DFT results

r²SCAN gives the (100) surface of V2RuCoGe2 (Pmn21) (7.6 Å film) a vacuum work function of 4.67 eV.